Simulation summary

At the r²SCAN level, TaYGe [#129] shows an average volume per atom of 21.1 Å³ per atom. At the r2SCAN+rVV10 level, LuPt2Cu3 [P6/mmm] shows an average volume per atom of 15.4 Å³ per atom. At the r²SCAN level, Fe3GaAl [R-3m] shows an average volume per atom of 13.7 Å³ per atom. At the r²SCAN level, Pt8Fe [#139] shows an average volume per atom of 15.0 Å³ per atom. At the r²SCAN level, Ga4Ni4Pr3 [#217] shows an average volume per atom of 18.5 Å³ per atom. At the r²SCAN level, Rh15TiY16 [#225] shows an average volume per atom of 20.2 Å³ per atom. According to r²SCAN, Pd4Hf3As4 [#6] has an average volume per atom of 17.9 Å³ per atom. At the r2SCAN+D4 level, Ir2Ac4NCl [#166] (no spin) shows an average volume per atom of 27.4 Å³ per atom.